Calculated properties

Q: What does DFT-r2SCAN give for Y8MgC4 [C2/m]?
A: The shear modulus is 32.9 GPa, the Young's modulus is 84.9 GPa, the Poisson ratio is 0.29, the density is 4.42 g/cm³, the hydrostatic bulk modulus is 66.6 GPa and the universal anisotropy index is 1.1.

Q: What does DFT-r2SCAN give for monoclinic KHo(CO3)2 [C2/c, monoclinic]?
A: The shear modulus is 28.3 GPa, the Young's modulus is 74.3 GPa, the Poisson ratio is 0.31, the density is 4.19 g/cm³, the hydrostatic bulk modulus is 60.4 GPa and the universal anisotropy index is 4.2.